crystal & system & functional & remark & result \\
\hline
surface dissociation step CH3NH* + * → CH3N* + H* on N/Ti-terminated TiN(100) & - & rev-vdW-DF2 & - & stretched N-H bond length in the TS geometry (bond breaking) 1.47 Å; modulus of the imaginary harmonic frequency of the transition structure on a rigid slab 1250 cm-1; net Bader charge of the adsorbate at the transition state -0.43 e; ZPE difference between transition state and initial state -0.13 eV \\
surface reaction Mo(NH3)Br(ads) → Mo(NH2)Br(ads) + H(ads) on the Mo/N-terminated (001) plane of β-Mo2N & - & rev-vdW-DF2 & - & stretched N-H bond length in the TS geometry (bond breaking) 1.33 Å; modulus of the imaginary harmonic frequency of the transition structure on a rigid slab 1119 cm-1; net Bader charge of the adsorbate at the transition state -0.36 e; ZPE difference between transition state and initial state -0.17 eV \\
the reaction CNH2* → CNH* + H* on Mo(110) & - & rev-vdW-DF2 & - & stretched N-H bond length in the TS geometry (bond breaking) 1.29 Å; modulus of the imaginary harmonic frequency of the transition structure on a rigid slab 1178 cm-1; net Bader charge of the adsorbate at the transition state -1.02 e; ZPE difference between transition state and initial state -0.21 eV \\
bond scission of adsorbed N2H4 that gives NH2NH* and H* on rhodium (111) & - & rev-vdW-DF2 & - & stretched N-H bond length in the TS geometry (bond breaking) 1.57 Å; modulus of the imaginary harmonic frequency of the transition structure on a rigid slab 815 cm-1; net Bader charge of the adsorbate at the transition state 0.00 e; ZPE difference between transition state and initial state -0.22 eV \\
the reaction NH3* + O* → NH2* + OH* on Al-terminated Al3Ti(110) & - & rev-vdW-DF2 & the barrier may be too low, as DFT didn't follow the whole path & stretched N-H bond length in the TS geometry (bond breaking) 1.50 Å; H-O bond length in the transition state (forming bond) 1.13 Å; modulus of the imaginary harmonic frequency of the transition structure on a rigid slab 417 cm-1; net Bader charge of the adsorbate at the transition state -1.75 e; ZPE difference between transition state and initial state -0.12 eV \\
surface dissociation step Hf(NH)I* + * → HfNI* + H* on Hf/N-terminated HfN(100) & - & rev-vdW-DF2 & the program warned about an electronic state; the barrier may be too low, as DFT didn't follow the whole path & stretched N-H bond length in the TS geometry (bond breaking) 1.47 Å; modulus of the imaginary harmonic frequency of the transition structure on a rigid slab 1254 cm-1; net Bader charge of the adsorbate at the transition state -0.76 e; ZPE difference between transition state and initial state -0.11 eV \\
the reaction CHNH2* → CHNH* + H* on Pt(111) & - & rev-vdW-DF2 & - & stretched N-H bond length in the TS geometry (bond breaking) 1.49 Å; modulus of the imaginary harmonic frequency of the transition structure on a rigid slab 1124 cm-1; net Bader charge of the adsorbate at the transition state 0.03 e; ZPE difference between transition state and initial state -0.23 eV \\
surface reaction NH3* + Br* ⟶ NH2* + HBr* on the Al/Sc-terminated Al3Sc(111) slab & - & rev-vdW-DF2 & - & stretched N-H bond length in the TS geometry (bond breaking) 1.80 Å; H-Br bond length in the transition state (forming bond) 1.53 Å; modulus of the imaginary harmonic frequency of the transition structure on a rigid slab 163 cm-1; net Bader charge of the adsorbate at the transition state -0.86 e; ZPE difference between transition state and initial state -0.15 eV \\
NH2(a) + O(a) → NH(a) + OH(a) on NbSi2(10-12) (Si-terminated) & - & rev-vdW-DF2 & the barrier may be too low, as DFT didn't follow the whole path & stretched N-H bond length in the TS geometry (bond breaking) 1.42 Å; H-O bond length in the transition state (forming bond) 1.14 Å; modulus of the imaginary harmonic frequency of the transition structure on a rigid slab 528 cm-1; net Bader charge of the adsorbate at the transition state -2.08 e; ZPE difference between transition state and initial state -0.13 eV \\
the reaction Ta((CH3)3CN)(N(CH3)2)2(NH)* → Ta((CH3)3CN)(HN(CH3)2)(N(CH3)2)N* on N-terminated ε-TaN(10-11) & - & rev-vdW-DF2 & - & stretched N-H bond length in the TS geometry (bond breaking) 1.27 Å; N-H bond length in the transition state (forming bond) 1.41 Å; modulus of the imaginary harmonic frequency of the transition structure on a rigid slab 1360 cm-1; net Bader charge of the adsorbate at the transition state -0.69 e; ZPE difference between transition state and initial state -0.17 eV \\
surface dissociation step CH2NH2* + * → CH2NH* + H* on Co/Si-terminated CoSi2(110) & - & rev-vdW-DF2 & - & stretched N-H bond length in the TS geometry (bond breaking) 1.49 Å; modulus of the imaginary harmonic frequency of the transition structure on a rigid slab 1259 cm-1; net Bader charge of the adsorbate at the transition state -1.07 e; ZPE difference between transition state and initial state -0.23 eV \\
surface reaction NH(ads) → H(ads) + N(ads) on Si-terminated C49-phase TiSi2(021) (a < c < b setting) & - & rev-vdW-DF2 & - & stretched N-H bond length in the TS geometry (bond breaking) 1.50 Å; modulus of the imaginary harmonic frequency of the transition structure on a rigid slab 1308 cm-1; net Bader charge of the adsorbate at the transition state -1.66 e; ZPE difference between transition state and initial state -0.17 eV \\
the reaction N2H4* + F* → NH2NH* + HF* on Ir(111) precovered with 11.6 F per nm² & 1.03 nm² cell & rev-vdW-DF2 & - & stretched N-H bond length in the TS geometry (bond breaking) 2.01 Å; H-F bond length in the transition state (forming bond) 0.98 Å; modulus of the imaginary harmonic frequency of the transition structure on a rigid slab 421 cm-1; net Bader charge of the adsorbate at the transition state 0.21 e; ZPE difference between transition state and initial state -0.11 eV \\